Simulation summary

When Cs2K2NaLi3Te4 [#42] is calculated with r2SCAN meta-GGA, the hole mass (harmonic mean over directions) is 0.890 m_e, the highest zone-centre vibration of the computed cell is 304.9 cm⁻¹ and the energy of mixing from CsKNa2Te2 and CsKLi2Te2 in the P4mm structure is 9.209 meV/atom.

When ZrRu2Sb [#123] is calculated with r2SCAN meta-GGA, the resistivity times mean free path, ρλ (in the basal plane) is 35.07 10⁻¹⁶ Ω m² and the resistivity times mean free path, ρλ (along c) is 10.76 10⁻¹⁶ Ω m².

When Al3GaN2As2 [#38] is calculated with vdW-DF-cx, the density of states within about 0.2 eV of the Fermi level is 0.177 states/eV per atom.

When manganese niobate (MnNb2O6) [#12] is calculated with r2SCAN50, the magnetic moment is 0.56 μB/atom.

We ran r2SCAN meta-GGA on LiRuF6 [P312] and found that its magnetic moment is 0.38 μB/atom.

When TiRu7 [#225] is calculated with HSE06 hybrid DFT, the bulk modulus is 321 GPa.

We ran HSE06 hybrid DFT on BaSr7Sn16 [#6] and found that its energy of mixing from BaSn2 and SrSn2 in the Pnma structure is 8.573 meV/atom.

When NaO2Cl [#15] is calculated with r2SCAN+D3(BJ), the volume is 14.3 Å³/atom.